With HSE06, we obtain for tetragonal ZnAl2GeAs4 in I-42m a theoretical band gap E_g of 1.59 eV.
With r2SCAN+rVV10, we obtain for SiTeS in I212121 a theoretical band gap E_g of 1.37 eV.
Calculations on tetragonal Sr2MgTeO6 in I4/m with PBE0 yield a theoretical band gap E_g of 5.47 eV.
With HSE06, we obtain for monoclinic NaAgGaAlO4 in P2_1 a theoretical band gap E_g of 2.88 eV.
With HSE06, we obtain for monoclinic AuSi2Sb3 in Cc a theoretical band gap E_g of 0.00 eV.
Calculations on rhombohedral Cs2MgP2O6 in R-3m with HSE06 yield a theoretical band gap E_g of 6.46 eV.
Calculations on monoclinic CaCuPt2O6 in C2/m with r2SCAN+U yield a theoretical band gap E_g of 2.07 eV.
With HSE06, we obtain for monoclinic VPS3 in C2/m a theoretical band gap E_g of 2.79 eV.
With HSE06, we obtain for rhombohedral CH in R-3m a theoretical band gap E_g of 4.74 eV.
Calculations on tetragonal CaLaY2Te4 in P4/mmm with r2SCAN+rVV10 yield a theoretical band gap E_g of 0.00 eV.
Calculations on trigonal SrCaTa2Nb2O12 in P-3 with r2SCANh yield a theoretical band gap E_g of 5.41 eV.
With HSE06, we obtain for rock salt GeTe a theoretical band gap E_g of 0.44 eV. Experiment gives GeTe (amorphous) an optical gap of 0.7 eV (298 K, Tauc extrapolation, optical absorption).
With HSE06, we obtain for triclinic CaBi2O4 in P1 a theoretical band gap E_g of 3.95 eV.
With HSE06, we obtain for RaTaNbSe4 in Pbcm a theoretical band gap E_g of 0.83 eV.
With HSE06, we obtain for Mg2SnO4 in P4122 a theoretical band gap E_g of 4.75 eV.
With r2SCAN, we obtain for orthorhombic RhIr2Sn3 in Pnma a theoretical band gap E_g of 0.00 eV.
Calculations on cubic RaZrO3 in Pm-3m with G0W0 with spin-orbit coupling yield a theoretical band gap E_g of 5.08 eV.
With HSE06, we obtain for MoTeSe in P63mc a theoretical band gap E_g of 1.10 eV.
With r2SCAN, we obtain for Hf2CSe in P63/mmc a theoretical band gap E_g of 0.00 eV.
Calculations on monoclinic SrYbZn2O4 in P2_1/c with HSE06 yield a theoretical band gap E_g of 0.33 eV.
Calculations on tetragonal Cs2CaH4 in I4/mmm with r2SCAN yield a theoretical band gap E_g of 3.45 eV.
Calculations on cubic In3S4 in P-43m with r2SCAN yield a theoretical band gap E_g of 0.00 eV.
With r2SCAN, we obtain for tetragonal Li3Pt2In3 in P-4m2 a theoretical band gap E_g of 0.00 eV.
With r2SCAN+rVV10, we obtain for tetragonal Cu2HgZn2 in I4/mmm a theoretical band gap E_g of 0.00 eV.